BaSrGa4S4Se4 in C222, orthorhombic, at 4 GPa by GGA-PBEsol (remark: without LO-TO splitting) → top zone-centre optical mode 386 cm⁻¹